crystal & symmetry & case & functional & density of states within about 0.4 eV of the Fermi level [states/eV per atom] \\
\hline
V4SiSb2 & C2/c & Ga substituting for Si, 1 in 4 & vdW-DF2 & 0.838 \\